According to DFT-r2SCAN, Cl on the Si site at the Σ11 (113)[1-10] symmetric tilt grain boundary in fluorite CoSi2 (substituting on the most compressed Si site, one solute atom per 0.94 nm²) (remark: not checked against measurements; may not be fully relaxed) has a bulk-to-segregation-site energy difference for the solute, substitutional in bulk CoSi2 as reference (negative = exothermic segregation) of -0.18 eV.

According to RPBE, Ag substituting for Si at the coincidence interface of Si-terminated CoSi2(111) with Ta-terminated WC-type TaN(0001) (one solute atom per 0.86 nm², matched at 7:12 surface cells, rotated by 10.9°, TaN strained by -2.2% and -2.2%) (remark: not checked against measurements; an idealized interface, with no sites tried inside the TaN) has an E_seg at the most stable segregation site, relative to a substitutional site in bulk CoSi2 (negative if bound) of -0.83 eV.

At the DFT-r2SCAN level, Ta substituting for Si at the coincidence interface of Si-terminated CoSi2(111) with β-Si3N4(0001) (substituting for Si 2.3 Å from the interface plane, one solute atom per 0.49 nm², matched at 4:1 surface cells, rotated by 0°, Si3N4 strained by -1.2% and -1.2%) (remark: not checked against measurements; an idealized interface, with no sites tried inside the Si3N4; depends on the coverage, as the cell is narrow) shows a bulk-to-segregation-site energy difference for the solute, substitutional in bulk CoSi2 as reference (negative = exothermic segregation) of -0.03 eV.

At the RPBE level, Cl substituting for Co at the coincidence interface of Si-terminated CoSi2(111) with bcc Ta(110) (one solute atom per 1.22 nm², matched at 5:8 surface cells, rotated by 24.7°, Ta strained by 0.5% and -1.5%) (remark: not checked against measurements; an idealized interface, with no sites tried inside the Ta; the solute relaxes over 1 Å off that site) shows an E_seg at the most stable segregation site, relative to a substitutional site in bulk CoSi2 (negative if bound) of -0.71 eV.

According to DFT-r2SCAN, S substituting for Co at the coincidence interface of Si-terminated CoSi2(111) with Si-terminated 3C-SiC(111) (substituting on the most compressed Co site, one solute atom per 1.10 nm², matched at 9:13 surface cells, rotated by 13.9°, SiC strained by 1.5% and 1.5%) (remark: not checked against measurements; an idealized interface, with no sites tried inside the SiC) has a bulk-to-segregation-site energy difference for the solute, substitutional in bulk CoSi2 as reference (negative = exothermic segregation) of 0.78 eV.

According to DFT-r2SCAN, B substituting for Si at the coincidence interface of Si-terminated CoSi2(111) with N-terminated wurtzite AlN(000-1) (substituting on the most compressed Si site, one solute atom per 1.10 nm², matched at 9:13 surface cells, rotated by 13.9°, AlN strained by 0.7% and 0.7%) (remark: not checked against measurements; an idealized interface, with no sites tried inside the AlN) has a bulk-to-segregation-site energy difference for the solute, substitutional in bulk CoSi2 as reference (negative = exothermic segregation) of -1.18 eV.